Within r²SCAN, a neutral Bi-on-Sn antisite in Fe2SnBiO6 [R3] (40-atom cell, from the pure elements) (remark: not the ground state) is found to have a formation energy of 0.72 eV. Within LDA, a neutral S interstitial in HfTiS4 [#11] (36-atom supercell, referenced to the pure elements) (remark: doubtful: it includes the strain energy of another functional's geometry) is found to have a formation energy of 0.30 eV. The neutral Co vacancy in TaCo2Cu [#123] (32-atom supercell, referenced to the pure elements) was studied in GGA-PBEsol, where its formation energy equals 2.18 eV. The neutral Rh vacancy (7-fold site) in La3Rh7Au2 [#12] (36-atom supercell, referenced to the pure elements) was studied in PET-MAD-S 1.6 (machine-learned potential), where its formation energy equals 1.56 eV.